crystal  space group  method  result
BaNb7O9  P4/mmm, No. 123  r²SCAN  Drude plasma frequency 2.91 eV; vF,rms 4.48 ×10⁵ m/s; figure of merit ρ0λ 27.5 ×10⁻¹⁶ Ω m²; lowest Drude plasma frequency 1.52 eV; maximum plasma frequency 3.40 eV; ρ0λ along the best axis 20.6 ×10⁻¹⁶ Ω m²
Sr3Mg5Zn6  Immm, No. 71  r²SCAN  Drude plasma frequency 3.97 eV; vF,rms 5.81 ×10⁵ m/s; figure of merit ρ0λ 19.6 ×10⁻¹⁶ Ω m²; lowest Drude plasma frequency 3.38 eV; maximum plasma frequency 4.66 eV; ρ0λ along the best axis 15.7 ×10⁻¹⁶ Ω m²
YPt4Sn12  Im-3, No. 204  r²SCAN  Drude plasma frequency 3.32 eV; vF,rms 4.80 ×10⁵ m/s; figure of merit ρ0λ 23.3 ×10⁻¹⁶ Ω m²
YPd8Ag2  C2/m  r²SCAN  Drude plasma frequency 3.71 eV; vF,rms 3.73 ×10⁵ m/s; figure of merit ρ0λ 16.3 ×10⁻¹⁶ Ω m²; lowest Drude plasma frequency 3.20 eV; maximum plasma frequency 3.94 eV; ρ0λ along the best axis 13.8 ×10⁻¹⁶ Ω m²
V10Mn  C2/m, No. 12  r²SCAN  Drude plasma frequency 3.31 eV; vF,rms 2.10 ×10⁵ m/s; figure of merit ρ0λ 10.6 ×10⁻¹⁶ Ω m²; lowest Drude plasma frequency 3.08 eV; maximum plasma frequency 3.46 eV; ρ0λ along the best axis 9.52 ×10⁻¹⁶ Ω m²
Sc2Mo4Al3C3  Cmcm, No. 63  r²SCAN  Drude plasma frequency 2.09 eV; vF,rms 1.99 ×10⁵ m/s; figure of merit ρ0λ 24.9 ×10⁻¹⁶ Ω m²; lowest Drude plasma frequency 1.80 eV; maximum plasma frequency 2.49 eV; ρ0λ along the best axis 19.7 ×10⁻¹⁶ Ω m²
NiPd5As  P4/mmm, No. 123  r²SCAN  Drude plasma frequency 3.45 eV; vF,rms 4.51 ×10⁵ m/s; figure of merit ρ0λ 20.2 ×10⁻¹⁶ Ω m²; lowest Drude plasma frequency 3.33 eV; maximum plasma frequency 3.51 eV; ρ0λ along the best axis 19.9 ×10⁻¹⁶ Ω m²
Ti2Pt2Cu2InAl  P-4m2, No. 115  r²SCAN  Drude plasma frequency 2.22 eV; vF,rms 2.48 ×10⁵ m/s; figure of merit ρ0λ 27.7 ×10⁻¹⁶ Ω m²; lowest Drude plasma frequency 1.93 eV; maximum plasma frequency 2.35 eV; ρ0λ along the best axis 26.1 ×10⁻¹⁶ Ω m²
BaIrB  Cmce  r²SCAN  Drude plasma frequency 2.47 eV; vF,rms 3.87 ×10⁵ m/s; figure of merit ρ0λ 33.5 ×10⁻¹⁶ Ω m²; lowest Drude plasma frequency 1.67 eV; maximum plasma frequency 2.84 eV; ρ0λ along the best axis 28.3 ×10⁻¹⁶ Ω m²
Zr2CoAs  P21/m, No. 11  r²SCAN  Drude plasma frequency 2.27 eV; vF,rms 2.44 ×10⁵ m/s; figure of merit ρ0λ 24.9 ×10⁻¹⁶ Ω m²; lowest Drude plasma frequency 2.06 eV; maximum plasma frequency 2.47 eV; ρ0λ along the best axis 21.5 ×10⁻¹⁶ Ω m²
Mg3W2Al18  Fd-3m, No. 227  r²SCAN  Drude plasma frequency 2.06 eV; vF,rms 3.37 ×10⁵ m/s; figure of merit ρ0λ 42.5 ×10⁻¹⁶ Ω m²
Zr5Zn4  P63/mcm  r²SCAN  Drude plasma frequency 2.14 eV; vF,rms 2.22 ×10⁵ m/s; figure of merit ρ0λ 26.0 ×10⁻¹⁶ Ω m²; lowest Drude plasma frequency 1.97 eV; maximum plasma frequency 2.44 eV; ρ0λ along the best axis 19.0 ×10⁻¹⁶ Ω m²